Simulation summary

compound & symmetry & method & remark & net magnetization [μB/atom] \\
\hline
MoTa$_{2}$Ti & F$\bar{4}$3m & r2SCAN meta-GGA & - & 0.00 \\
Lu$_{16}$O$_{64}$SbV$_{15}$ & I$\bar{4}$m2 & r2SCAN meta-GGA & - & 0.00 \\
Ag$_{3}$S$_{4}$Si & I$\bar{4}$2m & r2SCAN+rVV10 & - & 0.00 \\
Mg16B144PN15 & R3m & r2SCAN meta-GGA & - & 0.00 \\
perovskite O$_{3}$RuY & - & r2SCAN meta-GGA & - & 0.00 \\
Ba$_{7}$CoCu$_{24}$O$_{32}$ & Fmm2 & r2SCAN+U & - & 0.00 \\
RbTlSe3 & Cmc21 & r2SCAN meta-GGA & - & 0.00 \\
SnYb & P4/mmm & r2SCAN+rVV10 & - & 0.00 \\
AlIr$_{2}$Y$_{2}$ & Immm & DFT (PBEsol) & - & 0.00 \\
Y3CoAl3 & Imm2 & r2SCAN meta-GGA & - & 0.10 \\
GeRhSc & P$\bar{6}$2m & r2SCAN meta-GGA & - & 0.00 \\
tri-α-PbO2-type O$_{6}$Ta$_{2}$Zn & - & r2SCAN meta-GGA & - & 0.00 \\
Mg$_{56}$N$_{48}$Si$_{7}$Ti & F222 & r2SCAN meta-GGA & - & 0.00 \\
GaTi$_{6}$Zn & Pm$\bar{3}$ & r2SCAN meta-GGA & the magnetic order is undecided & 0.00 \\
InPdSb & P4$_{2}$/mmc & r2SCAN meta-GGA & - & 0.00 \\
F$_{6}$MgW & R$\bar{3}$ & r2SCAN+U & the magnetic order is undecided & 0.25 \\